DFT results

Compound & Symmetry & Functional & Elastic constant C$_{24}$ [GPa] & Elastic constant C$_{25}$ [GPa] & Elastic constant C$_{26}$ [GPa] & Elastic constant C$_{34}$ [GPa] & Elastic constant C$_{35}$ [GPa] & Elastic constant C$_{36}$ [GPa] \\
\hline
C18H18N8Pd & P-1 & r²SCAN+rVV10 & 2.3 & -1.5 & -1.6 & 8.2 & -9.3 & -4.9 \\